{"formula": "PdSnBi₂", "sg": "Cmmm, orthorhombic", "xc": "GGA-PBEsol", "lowest optical phonon at the zone centre (negative if imaginary) [cm⁻¹]": 33.78}
{"formula": "TlHgRhI6", "sg": "P312", "xc": "r²SCAN-L", "mean electron mass [electron masses]": 0.59}
{"formula": "Mg₂LaAs₂", "sg": "P-3m1, trigonal", "xc": "r2SCAN meta-GGA", "energy of formation [eV per atom]": -1.13}
{"formula": "AgNi5", "sg": "Pmmm", "xc": "r2SCAN meta-GGA", "lowest optical phonon at the zone centre (negative if imaginary) [cm⁻¹]": 93.53}
{"formula": "Mn₂N", "sg": "P6₃/mmc, hexagonal", "case": "+1.2% (0001) biaxial strain", "xc": "DFT-LDA", "computed band gap [eV]": 0.00}
{"formula": "SrSn₂Se₃", "sg": "Immm, orthorhombic", "xc": "rMS-RPBEl", "volume [Å³ per atom]": 29.3}
{"formula": "WVGeSi3", "sg": "Amm2", "xc": "r2SCAN meta-GGA", "resistivity at 300 K [μΩ cm]": 15.9}
{"formula": "hexagonal Mn₃Ge", "xc": "GGA-PBEsol", "volume [Å³ per atom]": 11.5}